Computed values

[transition-state theory on rev-vdW-DF2//r²SCAN+rVV10 (no better than guessing on published processes)] bare Mo(110) versus amorphous Si3N4 with 4.3 NH2 and 4.3 NH per nm², initial uptake of dicarbonyl(methylcyclopentadienyl)(nitrosyl)molybdenum after the inhibitor acetylacetone (enol) (100 Pa; a layer with a one-molecule gap in each cell wherever it stays), precursor at 10 Pa (remark: this method missed its lab check on sticking probabilities; first steps on ideal surfaces, not a film's selectivity; one patch of a glass that a learned potential made; the slab has a lower form; this approach missed its lab check on selectivity; uptake on Mo(110) may be too high): log10 of the uptake rate on Mo(110) over that on Si3N4 (150 °C) = 12.9, log10 of the uptake rate on Mo(110) over that on Si3N4 (250 °C) = 11.5, log10 of the uptake rate on Mo(110) over that on Si3N4 (350 °C) = 10.5